rev-vdW-DF2 gives the reaction Al(CH3)F2* → Al(CH3)F* + F* on Al-terminated NiAl(100) an aluminum-fluorine distance in the activated complex (bond being broken) of 3.10 Å, a transition-state imaginary-mode wavenumber with immobile slab atoms, sign dropped of 61 1/cm, a Q_ads^TS (Bader, net) of -1.56 e and a zero-point energy contribution to the forward activation barrier of -0.02 eV.